Computed values

crystal; space group; system; functional; remark; result; expt.
AuCoSe2; P6_3/mmc; -; HSE06; doubtful; calculated smallest direct gap 1.860 eV; -
CdZn2S3; P3m1; biaxial ε_∥ = +2.4%, (11-20) plane; PBEsol; -; electron effective mass 0.14 electron masses; -
InB3P2As2; Amm2; -; LDA; without LO-TO splitting; highest zone-center phonon 708 cm⁻¹; -
LaInO3; P6_3/mmc; -2% axial strain in the [11-20] direction; r2SCAN; -; "lattice constant c 12.42 Å; density 6.422 g/cm³; mean distance to the nearest neighbour 2.170 Å; shortest distance from La to its first shell of neighbours 2.421 Å; longest distance from La to its first shell of neighbours 2.439 Å; mean transverse strain 0.702 %"; -
In4PAsSb2; Amm2; -; TM; -; formation energy -0.06 eV per atom; -
CdSiAs2; I-42d; in the ZnSiAs2 lattice; PBEsol; -; calculated smallest direct gap 1.156 eV; unstrained CdSiAs2 (chalcopyrite, I-42d): band gap 1.55 eV
K2SrSnTe4; I-42m; [100] axis strained by +1.5%, remaining dimensions unchanged; PBEsol; doubtful; "mean electronic relative permittivity 7.243; long-wavelength refractive index (mean over directions) 2.691"; -
Hf2Nb2In; I4/mmm; -; LDA; -; density of states within about 0.2 eV of the Fermi level 0.914 states/eV per atom; -
cubic perovskite CaFeO3; -; -; v2-sregTM; -; magnetic moment 0.69 μB per atom; -
YScCu4; C2/m; -; r2SCAN; -; lowest optical phonon at the zone centre (negative if imaginary) 91.96 cm⁻¹; -
Ti2AgAl3; R-3m; -; TM; -; volume 16.0 Å³ per atom; -
Ag3TlBi2O6; C2/m; -; HSE06; -; calculated band gap 2.33 eV; -